With r2SCAN+rVV10, we obtain for an F atom (bonded to B, and to Hf of the surface) of intact adsorbed BF3 on aminated monoclinic HfO2(001) with 3.8 × 10¹⁴ cm⁻² bridging NH2 and 3.8 × 10¹⁴ cm⁻² bridging OH (coverage = 0.95/nm2) (remark: the surface is metastable, as it has a lower form) a bond length F-B of 1.45 Å, a bond length F-Hf (to the surface) of 2.46 Å and a height above the adsorbate-free surface's top heavy atom of 0.7 Å.